{"formula": "gas-phase dissociative ionization e⁻ + ScCl2(NEt2) → ScCl(NEt2)⁺ + Cl + 2 e⁻", "xc": "PBE0-D3(BJ)//ωB97X-D3(BJ)", "remark": "not checked against measurements", "thermochemical threshold energy at 0 K [eV]": 10.96}